Q: What does PBEsol+D3(BJ) give for C8H10ClN3O (P-1) (at 0.5 GPa)?
A: The calculated energy band gap is 2.75 eV.

Q: What does r2SCAN give for SnMnO4 (P21/c)?
A: The volume per atom is 10.6 Å3/atom.